{"compound": "TiTe", "space_group": "I41md, #109", "system": "fixed HfTe cell", "method": "PBEsol+DMFT", "largest paramagnetic-state d-shell local moment at long times [μ_B]": 0.248, "largest instantaneous d-shell magnetic moment [μ_B]": 1.745, "quasiparticle mass enhancement": 1.333}
{"compound": "Hf2FeZn", "space_group": "P4/mmm, #123", "method": "PBEsol", "second-order elastic constant C12 [GPa]": 99.68, "second-order elastic constant C13 [GPa]": 115.7, "second-order elastic constant C33 [GPa]": 192.6, "second-order elastic constant C44 [GPa]": 52.26, "maximum local spin moment [μ_B]": 0.683, "MCA energy (positive for easy-axis anisotropy) [meV per atom]": -0.020}